Simulation summary

compound, space group, method, result
monoclinic C24H14, P21/c, r2SCAN+rVV10, "electrons per atom (filled shells, C 2p) 3.0; band centre from the valence band top (filled shells, C 2p) -6.27 eV; electrons per atom (filled shells, H 1s) 0.7; band centre from the valence band top (filled shells, H 1s) -6.76 eV"
monoclinic Au4La3Ge2, C2/m, DFT (r2SCAN), "electrons per atom (filled shells, Ge 4s) 1.5; band centre from the Fermi level (filled shells, Ge 4s) -8.48 eV; electrons per atom (filled shells, Ge 4p) 3.2; band centre from the Fermi level (filled shells, Ge 4p) -2.30 eV"